{"formula": "MnCo2Pb", "sg": "Fm-3m", "case": "uniaxial strain ∥ [001]: +1.5%", "xc": "GGA-PBEsol", "net moment [μB/atom]": 1.28}
{"formula": "MoCrPt6", "sg": "P4/mmm", "case": "(100) plane strained biaxially by +3%, remaining dimensions unchanged", "xc": "GGA-PBEsol", "theoretical band gap [eV]": 0.00}
{"formula": "magnesium germanium arsenide", "sg": "I-42d", "xc": "HSE", "theoretical band gap [eV]": 1.54}
{"formula": "Mg4Hg4S7Se", "sg": "P3m1", "xc": "PET-OMat-S+D3(BJ) (machine-learned potential)", "lowest optical phonon at the zone centre (negative if imaginary) [cm⁻¹]": 15.82}
{"formula": "lutetium trifluoride", "sg": "P6_3/mmc", "case": "using the NpF3 cell parameters", "xc": "HSE", "theoretical smallest direct gap [eV]": 8.776}
{"formula": "Zr2AuAl3", "sg": "R-3m", "xc": "WC", "density of states within about 0.2 eV of the Fermi level [states/eV per atom]": 0.726}
{"formula": "MnO4", "sg": "P2/m", "case": "FM ordering", "xc": "DFT-LDA", "net moment [μB/atom]": 0.19}
{"formula": "PdGe4", "sg": "Ccce", "xc": "MACE-MPA-0 (machine-learned potential)", "remark": "doubtful: it relaxed to a cell whose proportions differ from the given one's by over 8%", "volume [Å³/atom]": 18.3}
{"formula": "CoSe2", "sg": "C2/m", "case": "at 6 GPa", "xc": "r²SCAN", "longest distance from Se to its first shell of neighbours [Å]": 2.526, "change in volume [%]": -5.183}
{"formula": "Mg2CdBN3", "sg": "P6_3/mmc", "case": "using the Mg2ZnBN3 cell parameters", "xc": "GGA-PBEsol", "elastic constant C11 [GPa]": 226.6, "elastic constant C12 [GPa]": 255.6, "elastic constant C13 [GPa]": 82.63, "elastic constant C33 [GPa]": 285.5, "elastic constant C44 [GPa]": 2.02}
{"formula": "Mg2ScNi9", "sg": "R-3m", "xc": "GGA-PBEsol", "density of states within about 0.4 eV of the Fermi level [states/eV per atom]": 1.047, "spin polarisation near the Fermi level [%]": -11.20, "largest spin moment on one atom [μB]": 0.157}
{"formula": "NaLiPb2S3", "sg": "Cm", "xc": "HSE", "mean electron mass [m_e]": 0.41}
{"formula": "Tl2VCl5Br", "sg": "I4mm", "xc": "vdW-DF2", "net moment [μB/atom]": 0.11}
{"formula": "KU2Te6", "sg": "Immm", "xc": "WC", "density of states within about 0.2 eV of the Fermi level [states/eV per atom]": 1.607, "spin polarisation near the Fermi level [%]": 92.04, "largest spin moment on one atom [μB]": 1.933}
{"formula": "Ca2Ag8BiSb", "sg": "P-4m2", "case": "[100]–[001] shear strain: +4.5%", "xc": "MACE-MPA-0 (machine-learned potential)", "energy relative to the unstrained cell [meV/atom]": 3.057, "shear stress [GPa]": 0.989}
{"formula": "LaCoGe3", "sg": "I4mm", "xc": "HSE", "energy of formation [eV/atom]": -0.53}